First-principles data

Cu3NbSeTe3 (R3m) by GGA-PBEsol => C13 20.92 GPa, C33 60.60 GPa, C44 24.01 GPa, Poisson's ratio from the Hill-averaged bulk and shear moduli 0.237, aggregate compressional wave velocity VP 3.325 km s⁻¹, polycrystalline transverse sound velocity 1.952 km s⁻¹
Fe5Pt4Ni (P4/mmm) by r²SCAN => C13 162.2 GPa, C33 310.1 GPa, C44 100.8 GPa, max. atomic spin moment ms 3.263 μ_B, Poisson's ratio from the Hill-averaged bulk and shear moduli 0.322, aggregate compressional wave velocity VP 4.889 km s⁻¹
Sc2OsCu (P4/mmm) by HSEsol => C13 82.01 GPa, C33 141.9 GPa, C44 63.80 GPa, Poisson's ratio from the Hill-averaged bulk and shear moduli 0.287, aggregate compressional wave velocity VP 4.807 km s⁻¹, polycrystalline transverse sound velocity 2.628 km s⁻¹
NaSbTe2 (R3m) by GGA-PBEsol => C13 18.77 GPa, C33 52.71 GPa, C44 10.21 GPa, Poisson's ratio from the Hill-averaged bulk and shear moduli 0.306, aggregate compressional wave velocity VP 3.080 km s⁻¹, polycrystalline transverse sound velocity 1.629 km s⁻¹
Ca3SO6 (R-3), constrained to the Ca3SeO6 lattice by GGA-PBEsol => C13 39.44 GPa, C33 203.6 GPa, C44 41.29 GPa, Poisson's ratio from the Hill-averaged bulk and shear moduli 0.265, aggregate compressional wave velocity VP 6.604 km s⁻¹, polycrystalline transverse sound velocity 3.736 km s⁻¹
CsGeF3 (R3c) by GGA-PBEsol => C13 5.58 GPa, C33 35.19 GPa, C44 4.15 GPa, Poisson's ratio from the Hill-averaged bulk and shear moduli 0.337, aggregate compressional wave velocity VP 2.133 km s⁻¹, polycrystalline transverse sound velocity 1.059 km s⁻¹
W2RuNi (P4/mmm) by GGA-PBEsol => C13 228.1 GPa, C33 466.4 GPa, C44 181.3 GPa, Poisson's ratio from the Hill-averaged bulk and shear moduli 0.309
HfIr (P4/mmm) by GGA-PBEsol => C13 195.6 GPa, C33 343.0 GPa, C44 72.48 GPa, Poisson's ratio from the Hill-averaged bulk and shear moduli 0.364, aggregate compressional wave velocity VP 4.172 km s⁻¹, polycrystalline transverse sound velocity 1.928 km s⁻¹